Calculated properties

Crystal & Space group & System & Functional & Remark & Computed smallest direct gap [eV] \\
\hline
(100)-oriented RbAuS₂ surface & Cmcm & thickness t = 5.7 Å & DFT-HSE06 & - & 2.598 \\
La3CuO6 & P2/m & - & DFT-r2SCAN & - & 1.379 \\
(100)-oriented RbK₂NbO₄ surface & I4̄2m & thickness t = 11.8 Å & DFT-HSE06 & - & 4.420 \\
(010)-oriented Ba₃MoO₆ surface & C2/m & thickness t = 9.1 Å & DFT-HSE06 & doubtful: the cells may differ in a second way, such as a distortion that only some of them made, so their differences needn't come from the stated change & 3.079 \\